TiFe2In [P4/mmm], spins up-up-down-down by WC → net magnetic moment μ 0.00 μ_B/atom
Fe5Sn4Si [P4/mmm] by BEEF-vdW → net magnetic moment μ 0.06 μ_B/atom
Cs2NiRhS4 [P2/c], uniaxial strain ∥ [010]: -3% by hybrid DFT (HSE06) → net magnetic moment μ 0.12 μ_B/atom
TiMnCo4 [F-43m] by AM05 → net magnetic moment μ 1.25 μ_B/atom
Ti3GeO [Pm-3m], fixed Ti3PbO cell by r2SCAN+SOC → net magnetic moment μ 0.78 μ_B/atom
Ni6AgAu [P4/mmm], ferromagnetic configuration by MN15-L → net magnetic moment μ 0.54 μ_B/atom
Sr2Cu2CoO2Se2 [I4/mmm] by hybrid DFT (HSE06) → net magnetic moment μ 0.30 μ_B/atom
Sr2CrNbO6 [C2/m], spins alternating (110) planes by hybrid DFT (HSE06) → net magnetic moment μ 0.00 μ_B/atom
MnCr2SnO6 [R3] by BEEF-vdW → net magnetic moment μ 0.10 μ_B/atom
TiCr2AlC2 [P63/mmc], +2% uniaxial strain along [0001], other dimensions held by DFT (PBEsol) → net magnetic moment μ 0.25 μ_B/atom
TaMnIr2 [P4/mmm], parallel spins by OFR2 (remark: doubtful) → net magnetic moment μ 0.47 μ_B/atom
eta-Mn3N2, ferromagnetic configuration by DFT (PBEsol) → net magnetic moment μ 1.30 μ_B/atom